Calculated properties

BiSbSeTe2 (space group R3m) | PET-OMat-S+D3(BJ) (machine-learned potential) (remark: without LO-TO splitting) | maximum zone-center phonon frequency (no LO-TO splitting) 171 cm^-1
Ga2Al3Sb5 (space group C2), (100) surface, 14.5 Å film | GGA-PBEsol | E_surf 0.8 J/m^2